DFT results

We ran TM on Bi<sub>Ti</sub> in NiAs-type TiS (substitution level 1/18) (remark: doubtful: it includes the strain energy of another functional's geometry) and found that its substitution energy is 5.58 eV.
We ran GGA-PBEsol on Ir<sub>Zr</sub> in cubic perovskite BaZrO<sub>3</sub> (substitution level 1/8) and found that its substitution energy is 8.44 eV.
When Br substituting for S in Sc3Te2S2 (P-1) (1 in 10) is calculated with r2SCAN+rVV10 (remark: doubtful: it includes the strain energy of another functional's geometry), the substitution energy is 1.31 eV.
We ran rev-vdW-DF2 on Ag<sub>Si</sub> in hexagonal Ti<sub>5</sub>Si<sub>3</sub> (substitution level 1/12) (remark: doubtful: it includes the strain energy of another functional's geometry) and found that its substitution energy is 2.92 eV.
When Se substituting for Sb in Al8PAs6Sb (Pmm2) (1 in 4) is calculated with HSE (remark: doubtful: it includes the strain energy of another functional's geometry), the substitution energy is -0.42 eV.
We ran r²SCAN on Sb<sub>Te</sub> in NiIn<sub>2</sub>Te<sub>4</sub> (I-4) (substitution level 1/20) and found that its substitution energy is 0.65 eV.
We ran r²SCAN on Ti substituting for Bi in Bi4Si3O12 (I-43d) (1 in 8) and found that its substitution energy is -3.13 eV.
We ran r2SCAN+rVV10 on Au<sub>Mg</sub> (4-fold site) in MgV<sub>2</sub>O<sub>4</sub> (R3m) (substitution level 1/4) and found that its substitution energy is 6.46 eV.
We ran vdW-DF2 on W substituting for Mo in MoAl12 (Im-3) (1 in 4) (remark: doubtful: it includes the strain energy of another functional's geometry) and found that its substitution energy is 0.46 eV.
We ran GGA-PBEsol on P<sub>N</sub> (site 2 of 5) in Zr<sub>3</sub>Ti<sub>5</sub>N<sub>8</sub> (F222) (substitution level 1/16) and found that its substitution energy is 3.68 eV.
We ran r2SCAN+SOC on Ga<sub>Si</sub> (site 2 of 2) in SnSiGe<sub>2</sub> (P-4m2) (substitution level 1/6) (remark: doubtful: it includes the strain energy of another functional's geometry) and found that its substitution energy is -0.15 eV.
When O<sub>C</sub> in Ti<sub>2</sub>AlC MAX phase (substitution level 1/8) is calculated with r²SCAN, the substitution energy is -3.52 eV.
We ran PET-OMAD-S (machine-learned potential) on Te<sub>As</sub> in Al<sub>4</sub>PAs<sub>2</sub>Sb (Amm2) (substitution level 1/12) and found that its substitution energy is 0.14 eV.
When Br<sub>S</sub> in chalcopyrite CuInS<sub>2</sub> (I-42d) (substitution level 1/16) is calculated with r²SCAN, the substitution energy is 1.27 eV.
We ran PET-OMAD-S (machine-learned potential) on Cl<sub>S</sub> (site 1 of 7) in Nb<sub>2</sub>Mo<sub>2</sub>S<sub>7</sub>Se (P3m1) (substitution level 1/21) (remark: doubtful: it includes the strain energy of another functional's geometry) and found that its substitution energy is -0.78 eV.
We ran GGA-PBEsol on Ga<sub>Cd</sub> in Ag<sub>2</sub>CdSiSe<sub>3</sub>Te (Cm) (substitution level 1/4) (remark: doubtful) and found that its substitution energy is 0.64 eV.